DFT results

crystal, space group, case, theory, result
NbWS2Se2, P3m1, -, optB88-vdW, mean density of states in a window of roughly ±0.4 eV centred on E_F 0.391 states/eV per atom
TaNbRu, Fmm2, -, r²SCAN, theoretical electronic band gap 0.00 eV
CuSn4, P4/nbm, "(100) surface plane, 6.3 Å slab", HSE06, theoretical electronic band gap 0.00 eV
stannite Cu2HgSiTe4, I-42m, -, LDA, theoretical energy gap between occupied and unoccupied states 0.059 eV